Simulation summary

Formula & Symmetry & Case & Functional & Remark & net unpaired spin inside the atomic Voronoi polyhedron [electrons] \\
\hline
monoclinic hafnia & P2₁/c & complex formed by yttrium substituting for hafnium and hydrogen in an interstitial position, charge -1, spin 1/2, about C1 symmetry, nucleus: Y with 7 O at 2.15 to 2.35 Å and 1 H at 2.73 Å, part of the defect, 4.23 Å from the atom with the most spin & r²SCAN on HSE06 geometries & this charge is never the stable one & 0.000 \\